{"formula": "YCuAgSi2", "sg": "#119", "xc": "DFT-r2SCAN", "unscreened plasma energy of free electrons [eV]": 4.58, "least unscreened plasma energy over polarisations [eV]": 4.31, "lowest plasmon [eV]": 15.39, "interband onset [eV]": 0.37, "sunlight absorbed by an opaque piece [%]": 46, "daylight through a 10 nm film [%]": 31}
{"formula": "ZrZn22", "sg": "#227", "xc": "DFT-r2SCAN", "unscreened plasma energy of free electrons [eV]": 3.64, "lowest plasmon [eV]": 13.68, "plasmonic quality −ε1/ε2 at 633 nm": 0.35, "sunlight absorbed by an opaque piece [%]": 28, "daylight through a 10 nm film [%]": 9, "mean interband ε2 from 800 to 2500 nm": 68}
{"formula": "Mg4Ag2In3", "sg": "#2", "xc": "DFT-r2SCAN", "unscreened plasma energy of free electrons [eV]": 7.04, "least unscreened plasma energy over polarisations [eV]": 6.43, "lowest plasmon [eV]": 10.95, "plasmonic quality −ε1/ε2 at 633 nm": 0.96, "sunlight absorbed by an opaque piece [%]": 17, "daylight through a 10 nm film [%]": 16}
{"formula": "Ba2Sr3Si7", "sg": "#189", "xc": "DFT-r2SCAN", "unscreened plasma energy of free electrons [eV]": 2.28, "least unscreened plasma energy over polarisations [eV]": 0.80, "lowest plasmon [eV]": 11.99, "sunlight absorbed by an opaque piece [%]": 59, "daylight through a 10 nm film [%]": 35, "width of hyperbolic range [eV]": 0.21}